PET-MAD-S 1.6 (machine-learned potential) predicts that NbPtAl (space group No. 216) has a bulk elastic modulus of 162 GPa.
PBEsol+DMFT gives B2 MnPd ((001) biaxial strain, ε_∥ = +2.4%, ε_⊥ = 0) (remark: not the ground state) a largest persistent d-electron local moment in the paramagnet of 4.027 μB and a largest instantaneous d-electron local moment of 4.097 μB.
PET-OMat-S (machine-learned potential) gives LiYSn2 (space group No. 139) a bulk elastic modulus of 50 GPa.
SevenNet-l3i5 (machine-learned potential) gives Y2VAsO8 (space group No. 119) a volume per atom of 13.8 A^3/atom.